Computed values

A neutral Zr-site vacancy (V_{Zr}) (site 1 of 3) in RuZr5 (space group P4/mmm) (supercell of 24 atoms) was studied in DFT-r2SCAN, where its average nearest-neighbor outward relaxation at the defect site equals -0.023 Å and its maximum atomic displacement in the host lattice equals 0.062 Å.

A neutral Cd-site vacancy (V_{Cd}) (next to 4 S) in Cd6S5Se (space group C222) (supercell of 24 atoms) was studied in DFT-r2SCAN, where its average nearest-neighbor outward relaxation at the defect site equals -0.003 Å and its maximum atomic displacement in the host lattice equals 0.066 Å.

A neutral Sb-site vacancy (V_{Sb}) (next to 3 Cu) in CuPtBa2Sb2 (space group P-6m2) (supercell of 24 atoms) was studied in DFT-r2SCAN, where its average nearest-neighbor outward relaxation at the defect site equals 0.408 Å and its maximum atomic displacement in the host lattice equals 0.408 Å.

Within DFT-r2SCAN, a neutral Cd-site vacancy (V_{Cd}) in SnCdRb2 (space group Cmcm) (supercell of 32 atoms) is found to have an average nearest-neighbor outward relaxation at the defect site of -0.307 Å and a maximum atomic displacement in the host lattice of 0.307 Å.

A neutral P-site vacancy (V_{P}) (next to 4 Ga) in Ga3In2P3S3 (space group Pm) (supercell of 33 atoms) was studied in DFT-r2SCAN, where its average nearest-neighbor outward relaxation at the defect site equals -0.211 Å and its maximum atomic displacement in the host lattice equals 0.551 Å.

Within DFT-r2SCAN, a neutral O-site vacancy (v_{O}) (next to 1 V and 2 W) in VTiW2O8 (space group Pmm2) (supercell of 24 atoms) is found to have an average nearest-neighbor outward relaxation at the defect site of -0.394 Å and a maximum atomic displacement in the host lattice of 0.686 Å.

A neutral Ge-site vacancy (V_{Ge}) in In2GeSiO7 (space group Cm) (supercell of 44 atoms) was studied in DFT-HSE06, where its average nearest-neighbor outward relaxation at the defect site equals 0.080 Å and its maximum atomic displacement in the host lattice equals 0.371 Å.

A neutral Cd-site vacancy (V_{Cd}) in HgCdMgTe3 (space group P-4m2) (supercell of 24 atoms) was studied in DFT-r2SCAN, where its average nearest-neighbor outward relaxation at the defect site equals -0.234 Å and its maximum atomic displacement in the host lattice equals 0.250 Å.